[r²SCAN+SOC] ZrZnAg2 [I-4m2]: E_f = -0.1 eV atom⁻¹
[GGA-PBEsol] NbPO5 [P4/nmm]: E_f = -2.5 eV atom⁻¹